Calculated properties

With r²SCAN+rVV10, we obtain for substitutional Mo on the Sb site in orthorhombic Sb2Se3 in Pnma (substitutional on Wyckoff letter c (multiplicity 4), selenium coordination number 5, mean neighbour distance 2.84 Å) (remark: this charge state isn't settled) a distance from the Mo atom to its nearest neighbour, Se (charge +3) of 2.28 Å, a displacement of the Mo atom from the lattice site (charge +3) of 0.70 Å, a distance from the Mo atom to its nearest neighbour, Se (charge +2) of 2.28 Å, a displacement of the Mo atom from the lattice site (charge +2) of 0.77 Å, a distance from the Mo atom to its nearest neighbour, Se (charge 0) of 2.48 Å and a displacement of the Mo atom from the lattice site (charge 0) of 0.28 Å.

With HSE06 hybrid DFT, we obtain for Mo on Zn's site in MgZn3Se4 in P-43m (an ordered alloy) a distance from the Mo atom to its nearest neighbour, Se (charge +2) of 2.43 Å, a displacement of the Mo atom from the lattice site (charge +2) of 0.02 Å, a distance from the Mo atom to its nearest neighbour, Se (charge +1) of 2.51 Å, a displacement of the Mo atom from the lattice site (charge +1) of 0.03 Å, a distance from the Mo atom to its nearest neighbour, Se (charge 0) of 2.56 Å and a displacement of the Mo atom from the lattice site (charge 0) of 0.15 Å.

With HSE06 hybrid DFT, we obtain for substitutional Mo on the Zn site in cubic ZnSe a distance from the Mo atom to its nearest neighbour, Se (charge +2) of 2.44 Å and a displacement of the Mo atom from the lattice site (charge +2) of 0.07 Å.